First-principles data

Ag1 Cl5 Na4 [C2/m], Te_Cl center (site 2 of 3), 1 in 15; optB88-vdW; total spin magnetic moment of the cell: 1 μB; largest atomic spin magnetic moment: 0.740 μB
Ir1 P1 Zr1 [Pnma], (100)-oriented surface, 16.2 Å film; PBEsol; DOS near E_F (about ±0.2 eV): 0.330 states/eV per atom
FeNi5 [Cmmm]; HSEsol; DOS near E_F (about ±0.2 eV): 0.276 states/eV per atom; spin polarisation near the Fermi level: -29.49 %; largest atomic spin magnetic moment: 3.437 μB
Co4 Ni1 [Immm], (001)-oriented surface, 18.3 Å film; LDA (VWN); net magnetic moment μ: 1.4 μB/atom
Mg1 Ni2 Ta1 [P4/mmm], (110)-oriented surface, 4.3 Å film; r2SCAN; mean NN distance: 2.429 Å; vertical distance between the film's topmost and bottommost nuclei: 2.219 Å; min. internuclear distance: 2.344 Å
Ge2 La1 Mg1 Rh1 [I-4m2], Ba_La center, 1 in 5; PBEsol; DOS near E_F (about ±0.4 eV): 0.584 states/eV per atom
Al1 Ga4 N5 [Imm2], As_N center (next to 4 Ga), 1 in 25; PBEsol+D3 (remark: doubtful: it includes the strain energy of another functional's geometry); energy of substitution: 3.6 eV
Ag1 Al8 Y2 [Cmmm], Zn_Al center (site 2 of 3), 1 in 24; PBEsol; DOS near E_F (about ±0.4 eV): 0.330 states/eV per atom
Nb2 S8 Sn1 Ti1 [Cm], sheet, 1 layer; HSE06+D3(BJ); DOS near E_F (about ±0.2 eV): 0.258 states/eV per atom
N2 Sc3 Sn1 [P63/mmc], neutral Sc_Sn center, 36-atom cell; r2SCAN; mean outward relaxation of the nearest neighbours around the defect: 0.026 Å; maximum host-atom displacement: 0.086 Å
CrRh2Sn [I4/mmm], neutral Rh-on-Sn antisite, 32-atom cell; r2SCAN; spin polarisation near the Fermi level: -8.65 %; total spin magnetic moment of the cell: 2.091 μB; largest atomic spin magnetic moment: 3.260 μB
SnO (stannous oxide) [Pca21], sheet, 2 layers; HSE06; electron affinity (EA): 2.7 eV; vs observed: SnO (P4/nmm): electron affinity 3.8 eV (printed film about 4 nm thick, UPS)
Hf3ZrRh2 [P4mm], Ta substituting for Hf (next to 5 Hf, 4 Rh and 4 Zr), 1 in 12; r²SCAN+SOC; DOS near E_F (about ±0.4 eV): 0.681 states/eV per atom
Nb2 O8 Ru1 W1 [Cmmm], (010)-oriented surface, 6.9 Å film; r²SCAN+rVV10; DOS near E_F (about ±0.2 eV): 0.489 states/eV per atom
Ga2 P1 Sb1 [Pmn21]; PBEsol+D3(BJ); volume per atom: 24 A^3/atom
Ag1 Cu3 Hg3 Pt1 [Pmmm]; SevenNet-0 (machine-learned potential); Voigt–Reuss–Hill shear modulus: 12.49 GPa; E_VRH: 36.05 GPa; frequency of the highest optical mode at Γ in the computed cell: 150.5 cm^-1; VRH Poisson's ratio: 0.444; isotropic aggregate V_P: 3.032 km/s; polycrystalline transverse sound velocity: 0.966 km/s
In6 O12 W1 [R-3], N_O center (4-fold site), 8.33% N; AM05; total spin magnetic moment of the cell: 1 μB; largest atomic spin magnetic moment: 0.611 μB
Cu3 S4 Sb1 [Pmn21], Co_Cu center (site 1 of 2), 1 in 12; HSE06; energy of substitution: 1.7 eV
YZrGe [P4/nmm], (100) surface, 8.3 Å film; HSE12s; DOS near E_F (about ±0.2 eV): 0.848 states/eV per atom
MgZn2S3 [P31m], neutral S-on-Zn antisite (site 2 of 2), 36-atom cell; r2SCAN; mean outward relaxation of the nearest neighbours around the defect: 0.114 Å; maximum host-atom displacement: 0.280 Å
Cl1 H1 S1 Zr1 [R3m], neutral Cl_S center, 28-atom cell; HSE06+D3(BJ); calculated largest spacing between adjacent energy levels near the Fermi level: 3.109 eV; calculated energy separation between the highest filled and lowest empty states: 0.000 eV
Cr4 Mo1 [I4/m], (100)-oriented surface, 12.9 Å film; PBEsol; calculated electronic band gap: 0.0 eV
Al1 Ga1 Mg1 Te4 [C2]; HSE06; hole conductivity effective mass (directional harmonic mean): 0.658 mₑ; mixing energy relative to MgGa2Te4 and MgAl2Te4 in the I-4 structure: 1.258 meV per atom
Hf2 N1 Ni1 Zn1 [P4/nmm], (100)-oriented surface, 6.8 Å film; r2SCAN; DOS near E_F (about ±0.2 eV): 0.564 states/eV per atom
O4 Pu1 Sr1 [R-3m], (11-20)-oriented surface, 5.8 Å film; LDA+U (remark: doubtful); DOS near E_F (about ±0.2 eV): 0.677 states/eV per atom; spin polarisation near the Fermi level: 42.06 %
Ba3 Ca2 Sr1 [P4/mmm]; WC; ΔE_f: 0.0 eV/atom
D019 Co3Pt [P63/mmc], (0001) surface, 4.1 Å film; r²SCAN+rVV10; E_surf: 2.4 J m⁻²
Cu4 Ge4 Sc3 [Immm], Li_Cu center, 25% Li; LDA; DOS near E_F (about ±0.4 eV): 0.274 states/eV per atom
rock-salt indium(III) arsenide, (110)-oriented surface, 4.0 Å film; r2SCAN; E_surf: 0.5 J m⁻²; vs observed: InAs (F-43m): surface energy 0.43 J/m² (single crystal, (110) face, indentation)
In2 Pt3 [P63/mmc], Hf_In center (site 2 of 3), 1 in 16; SG4 (remark: doubtful: it includes the strain energy of another functional's geometry); energy of substitution: -1.0 eV
Au1 In4 Rh1 [P4/mmm]; PBEsol (remark: without LO-TO splitting); highest optical phonon frequency at Γ: 181 cm^-1
Au9 Bi2 In3 Sb1 [R3]; r2SCAN; calculated electronic band gap: 0.0 eV